DFT-PBEsol predicts that Na substituting for Sr (site 2 of 2) in orthorhombic Sr4RuGaO8 (Cmmm, No. 65) (25% Na doping) (remark: not the ground state) has a total spin magnetic moment of the cell of 2 μ_B and a maximum atom-resolved spin moment of 1.059 μ_B.

DFT-HSE06 predicts that Pb substituting for Ag (site 3 of 4) in monoclinic Au5Ag4In6 (Cm, No. 8) (1 out of 12) has an electronic density of states near the Fermi level (within about 0.4 eV) of 0.312 states/eV per atom.

rev-vdW-DF2 gives a (101)-oriented tetragonal Zr4Ru surface (I4/m, No. 87) (t_film = 12.1 Å) an electronic density of states near the Fermi level (within about 0.2 eV) of 1.124 states/eV per atom.

DFT-PBEsol predicts that monoclinic Mg2GeSi2O8 (C2/m, No. 12) has a calculated energy band gap of 3.25 eV.

DFT-r2SCAN predicts that neutral interstitial Ar in triclinic MgSc2VO6 (P1, No. 1) (30-atom cell, μi = μi(pure element)) has a formation energy E_f of 6.67 eV.

r²SCAN+D3(BJ) gives a neutral Br-site vacancy in orthorhombic TaCl3Br (Immm, No. 71) (supercell size: 30 atoms) a total spin magnetic moment of the cell of 1 μ_B and a maximum atom-resolved spin moment of 0.194 μ_B.

DFT-PBEsol predicts that the (10-10) surface of BaV2CoO8 (P-3) (13.4 Å film) has a magnetization M of 0.08 μB/atom.

rVV10 gives TiMo3S6Se2 (Pmm2) an electronic density of states near the Fermi level (within about 0.4 eV) of 0.399 states/eV per atom.

DFT-PBEsol predicts that rhombohedral In2Al2BAs5 (R3m, No. 160) has a Hill-averaged shear modulus GH of 32.10 GPa, a VRH-averaged elastic modulus E of 83.29 GPa, an elastic stiffness c11 of 107.3 GPa, an elastic stiffness c12 of 47.63 GPa, an elastic stiffness c13 of 40.17 GPa and an elastic stiffness c33 of 150.5 GPa.

DFT-HSE06 gives the (11-20) surface of Mo2GaC (R3m) (7.5 Å film) (remark: doubtful: it includes the strain energy of another functional's geometry) a surface energy of 2.42 J/m^2.

DFT-r2SCAN gives Li substituting for Mg (12-fold site) in Mg8LaZn4 (C2/m) (1 in 16) a substitutional energy of -0.05 eV.

DFT-r2SCAN predicts that Al substituting for Sn in D019 Ti3Sn (P63/mmc) (1 in 6) has a substitutional energy of 0.09 eV.

r²SCAN+SOC predicts that a neutral Sb-site vacancy (site 2 of 2) in monoclinic In3NPSb (Cm, No. 8) (supercell size: 36 atoms) has an electronic density of states near the Fermi level (within about 0.4 eV) of 0.137 states/eV per atom.

HSE12s predicts that monoclinic CdPd8Te6 (Pm, No. 6) (middle dopant pair) has an electronic density of states near the Fermi level (within about 0.4 eV) of 0.372 states/eV per atom.

SG4 predicts that tetragonal Zr4IrPt (P4/mcc, No. 124) (remark: doubtful: it includes the strain energy of another functional's geometry) has a formation energy of -0.71 eV per atom.

rVV10 predicts that an isolated sheet of monoclinic ordered InSbSe1.5Te1.5 (C2/m, No. 12) (thickness of 2 layers) has a calculated direct band gap of 0.430 eV.

HSE06+D3(BJ) gives Nb substituting for Ta (site 2 of 2) in Ta2WMoSe8 (P3m1) (1 in 6) an electronic density of states near the Fermi level (within about 0.4 eV) of 0.309 states/eV per atom.

PET-OMAD-S (machine-learned potential) gives a neutral Sn vacancy in Ag5InSn (P4/mmm) (28-atom cell, from the pure elements) a formation energy E_f of 1.45 eV.

MS-B86bl gives a (001)-oriented tetragonal TiAl surface (I4_1/amd, No. 141) (t_film = 10.9 Å) an electronic density of states near the Fermi level (within about 0.2 eV) of 0.694 states/eV per atom.

DFT-r2SCAN predicts that Mg substituting for Si in cubic BaSi2 (1 out of 16) has a substitutional energy of 0.54 eV.

BEEF-vdW predicts that a neutral Rh-site vacancy (site 3 of 3) in orthorhombic Rh4Sn5 (Fmmm, No. 69) (36-site supercell, μ_Rh at the Rh-rich limit) (remark: doubtful: it includes the strain energy of another functional's geometry) has a formation energy E_f of 0.98 eV.

DFT-HSE06 gives Si substituting for Al (next to 1 Al) in Ca5Al4 (C2/m) (1 in 16) an electronic density of states near the Fermi level (within about 0.4 eV) of 0.522 states/eV per atom.

SevenNet-0+D3(BJ) (machine-learned potential) gives a neutral Bi-site vacancy (site 1 of 3) in triclinic Sc2Bi3SbTe9 (P1, No. 1) (30-atom cell, μi = μi(pure element)) a formation energy E_f of 1.22 eV.

DFT (LDA) predicts that a (001)-oriented orthorhombic ZrGe surface (Pnma, No. 62) (t_film = 8.1 Å) has a work function of 4.10 eV.